- filled skutterudite Ru4YP12, Sb substitutional on P, 1 out of 24: MACE-MPA-0 (machine-learned potential) substitutional energy 1.4 eV
- (100)-oriented TlSe-type In0.5Ga0.5Se surface, film thickness 12.2 Å: PBEsol+D3 (remark: doubtful) work function φ 5.0 eV
- Zr5Ti3Cd4Au4 (Pm): PET-OMat-S (machine-learned potential) isotropic shear modulus μ (Hill approximation) 38.45 GPa, isotropic Young's modulus in the Voigt–Reuss–Hill (VRH) scheme 102.1 GPa, highest Γ-point phonon frequency of the simulation cell 232.1 cm⁻¹, ΔH_mix relative to Ti2CdAu (P21/m) and Zr2CdAu (P21/m) 11.15 meV atom⁻¹, Voigt-Reuss-Hill Poisson ratio ν_VRH 0.328, isotropic aggregate VP 3.976 km/s
- (100)-oriented ordered Mg0.8Zn0.2Se surface (I-4m2, No. 119), film thickness 8.3 Å: PET-OMat-S (machine-learned potential) E_surf 0.4 J/m^2
- Mo2NbTa2S10 (P1, No. 1): r2SCAN+D3(BJ) a-axis lattice constant 3.271 Å, cell length b 6.345 Å, c 14.25 Å
- ordered PbSe0.375Te0.625 (Pmm2, No. 25): r²SCAN a-axis lattice constant 4.527 Å, cell length b 9.053 Å, c 12.96 Å
- FrGaSSe (P-1): GGA-PBEsol average volume per atom 33 Å^3/atom
- HfVO4 (P2/c): GGA-PBEsol theoretical max. energy gap near EF 1.800 eV, theoretical energy of the lowest unoccupied state relative to the highest occupied state 0.000 eV
- BiMoTi2 (P4/mmm, No. 123), neutral Mo antisite on the Ti site, 32-atom supercell, referenced to the pure elements: r²SCAN ΔEf 1.4 eV
- Al2GaN3 (P4/nmm, No. 129), neutral interstitial N, 48-atom host supercell: r2SCAN+D4 (remark: doubtful) total spin moment per cell 0.500 μ_B, largest local spin magnetic moment μ_spin 0.155 μ_B
- Ti3NbHfC5 (I4mm, No. 107): SevenNet-0 (machine-learned potential) isotropic shear modulus μ (Hill approximation) 150.2 GPa, isotropic Young's modulus in the Voigt–Reuss–Hill (VRH) scheme 380.4 GPa, elastic constant C11 457.7 GPa, elastic constant C12 227.8 GPa, elastic constant C13 121.4 GPa, elastic constant C33 585.3 GPa
- chalcopyrite AgAlS2 (I-42d), Sn substituting for Ag, 1 in 8: r²SCAN (remark: doubtful: the moment doesn't fit the electron count, so bands are partly filled on this k-mesh) total spin moment per cell 0.704 μ_B, largest local spin magnetic moment μ_spin 0.190 μ_B
- Ge2ZnO2BrCl (P-1): rev-vdW-DF2 ΔH_mix relative to Ge2ZnO2Cl2 (C2/m) and Ge2ZnO2Br2 (C2/m) 1.353 meV atom⁻¹
- (10-10)-oriented GaNiRh2Sc4 surface (R-3m, No. 166), film thickness 5.2 Å: PET-OMat-S (machine-learned potential) E_surf 1.4 J/m^2
- Y2CoSi2 (C2/m): HSE12 density of states N(E) averaged over approximately EF ± 0.2 eV 0.298 states/eV per atom, spin polarization ratio near the Fermi energy -33.14 %, largest local spin magnetic moment μ_spin 1.883 μ_B
- RuBaAs (P4/nmm, No. 129): r²SCAN a-axis lattice constant 4.200 Å, c 9.932 Å, density 5.939 g/cc, average nearest-neighbour interatomic distance 2.748 Å, avg. distance from As to its 4 NNs 2.439 Å
- MgSb2F8 (C2/m, No. 12), 2D slab, 2L: N12-SX electron affinity (EA) 1.0 eV
- ordered LaAl0.75Ga0.25O3 (P-1, No. 2): GGA-PBEsol density 6.769 g/cc, average nearest-neighbour interatomic distance 2.006 Å, a-axis lattice constant 5.363 Å, cell length b 5.387 Å, c 7.627 Å, avg. distance from Ga to its 6 NNs 1.962 Å
- Al5CoRu4 (P4/mmm, No. 123): GGA-PBEsol elastic constant C33 336.0 GPa, elastic constant C44 132.2 GPa, Voigt-Reuss-Hill Poisson ratio ν_VRH 0.275, isotropic aggregate VP 6.855 km/s, vt (polycrystal) 3.819 km/s, elastic Debye temperature θD 540.6 K
- (100)-oriented CuZrGeAs surface (P4/nmm, No. 129), film thickness 3.7 Å: HSE theoretical band gap 0.0 eV
- TaZrSi (P4/nmm, No. 129): GGA-PBEsol elastic constant C11 207.7 GPa, elastic constant C12 210.3 GPa, elastic constant C13 82.06 GPa, elastic constant C33 352.5 GPa, elastic constant C44 93.01 GPa
- Al5InP3As3 (P3m1, No. 156): PET-OMAD-S (machine-learned potential) isotropic shear modulus μ (Hill approximation) 27.66 GPa, isotropic Young's modulus in the Voigt–Reuss–Hill (VRH) scheme 75.33 GPa, elastic constant C11 132.4 GPa, elastic constant C12 72.55 GPa, elastic constant C13 63.24 GPa, elastic constant C33 153.4 GPa
- Cu4ZnAl3 (Pmma), neutral Zn-on-Cu antisite (site 2 of 2), 32-atom cell: HSE density of states N(E) averaged over approximately EF ± 0.4 eV 0.158 states/eV per atom
- PtSSe, I substitutional on Se (site 3 of 4) in a sheet, 1 out of 12: GGA-PBEsol substitutional energy 0.9 eV